Computed values

- amorphous InGaZnO4, In atom (bonded to 5 O; 3.30 Å from the defect) at interstitial H (charge +1; as a hydroxyl; nearest metals Ga at 2.5 Å, In at 2.6 Å, In at 2.8 Å, Zn at 2.8 Å and Ga at 2.8 Å): HSE06 on r2SCAN geometries (remark: such values missed their lab check, which had only other elements; a learned potential made the glass) quadrupole coupling C_Q of ¹¹⁵In 236 MHz
- o-Hf$_{0.5}$Zr$_{0.5}$O$_{2}$(100)/a-SiO$_{2}$ heterostructure, Hf atom (bonded to 7 O at 2.04 to 2.23 Å; 6.2 Å from the defect's centre; 4.0 Å into the orthorhombic Hf0.5Zr0.5O2 from the interface) at interstitial H (charge +1; 2.2 Å into the orthorhombic Hf0.5Zr0.5O2 from the interface) in a stack: r2SCAN ΔSCF on HSE06 geometries (remark: atoms' shifts narrowly missed their lab check; one small model of the interface; the alloy is an ordered stand-in; the frozen core made Hf's shifts 21% too large in test molecules) core-level Hf 4f binding-energy shift (relative to the mean line inside the orthorhombic Hf0.5Zr0.5O2 without the defect) 0.04 eV